Simulation summary

Calculations on MoSSe in No. 186 with PBE+D3(BJ) yield a ΔEf of -0.84 eV/atom.
Calculations on NaAuF4 in I4/mcm with SevenNet-l3i5 (machine-learned potential) yield a ΔEf of -1.75 eV/atom.